DFT results

DD-PBE0 on HSE06 geometries predicts that F_i in GaN (charge 0, spin 1/2, about Cs symmetry, nucleus: Ga with 4 N at 1.95 Å, 1.95 Å from the atom with the most spin, mean of 2 alike) (remark: this charge is never the stable one) has a ⁶⁹Ga quadrupolar coupling constant C_Q of 17.9 MHz and a local spin population from Voronoi analysis of -0.006 electrons.